Q: What does r2SCAN give for half-Heusler MgPdSb?
A: The K0 is 91 GPa.

Task: estimate the PBE result for LiCdBO3 (space group P-6).
Answer: theoretical density 4.39 g/cc, energy relative to competing phases -32 meV/atom and cohesive energy (E_coh) 4.96 eV atom⁻¹
In the lab, LiCdBO3 (P-6) shows a density of 4.5 g/cm³ (hexagonal, single crystal).

Q: What does r2SCAN give for CaEuAlO4 (space group I4mm, #107)?
A: The magnetic moment is 0.86 μB per atom.

Q: What does PBE give for Bi2Hg3S2Cl8 (space group C2/m, #12)?
A: The theoretical density is 5.30 g/cc, the energy relative to competing phases is -1 meV/atom and the cohesive energy (E_coh) is 2.30 eV atom⁻¹.
In experiments on Bi2Hg3S2Cl8 (monoclinic), the density is 5.744 g/cm³ (calculated from X-ray cell).